Calculated properties

Formula & Space group & Theory & Result \\
\hline
alpha-PbO2-type CaCl2 & - & r2SCAN+rVV10 & thermal-conductivity-weighted median phonon mean free path at 300 K from r2SCAN BTE calculations 5.5 nm; lattice contribution to the thermal conductivity at 300 K (directional average, single isotope per element, r2SCAN + BTE) 1.96 W m⁻¹ K⁻¹; 4ph scattering rate Γ_4ph normalised by the total rate for heat-carrying modes at 300 K (BTE with r2SCAN force constants) 18 %; largest eigenvalue of κ_lat (r2SCAN, phonon BTE, T = 300 K) 2.12 W m⁻¹ K⁻¹ \\
NdBr3 & Cmcm & r2SCAN+rVV10 & thermal-conductivity-weighted median phonon mean free path at 300 K from r2SCAN BTE calculations 12.4 nm; lattice contribution to the thermal conductivity at 300 K (directional average, single isotope per element, r2SCAN + BTE) 2.07 W m⁻¹ K⁻¹; 4ph scattering rate Γ_4ph normalised by the total rate for heat-carrying modes at 300 K (BTE with r2SCAN force constants) 7 %; κ_lat along the highest-conductivity axis (T = 300 K, r2SCAN+rVV10) 3.1 W m⁻¹ K⁻¹ \\
K2ZnTe2 & Ibam & r2SCAN+rVV10 & thermal-conductivity-weighted median phonon mean free path at 300 K from r2SCAN BTE calculations 18.4 nm; lattice contribution to the thermal conductivity at 300 K (directional average, single isotope per element, r2SCAN + BTE) 1.12 W m⁻¹ K⁻¹; 4ph scattering rate Γ_4ph normalised by the total rate for heat-carrying modes at 300 K (BTE with r2SCAN force constants) 10 %; largest eigenvalue of κ_lat (r2SCAN, phonon BTE, T = 300 K) 1.62 W m⁻¹ K⁻¹ \\